{"formula": "WReSeS₃", "case": "atomically thin sheet", "xc": "LDA", "remark": "doubtful: it includes the strain energy of another functional's geometry", "alloy formation energy referenced to the corresponding WReS₄ and WReSe₄ sheets [meV per atom]": -16.66}